Simulation summary

When an O atom (bonded to 3 Ga; 3.96 Å from the defect) at interstitial H (charge -1; as H on metal; nearest metals Ga at 1.5 Å, Ga at 3.2 Å and In at 4.0 Å) in low-density non-crystalline InGaZnO4 (mass density 4.75 g/cm³) is calculated with DFT (r2SCAN) (remark: such values missed their lab check; a learned potential made the glass; usually not the lowest form at this charge), the ¹⁷O QCC (C_Q) is 5.14 MHz and the quadrupolar asymmetry parameter η_Q is 0.75.